DFT-HSE06 gives the silicon vacancy neighboring phosphorus replacing silicon in hafnon (hafnium orthosilicate) (remark: P_Si–v_Si(+1) can rearrange into a lower defect; P_Si–v_Si can rearrange into a lower defect; shallow levels aren't counted) a highest stable charge of 1 e.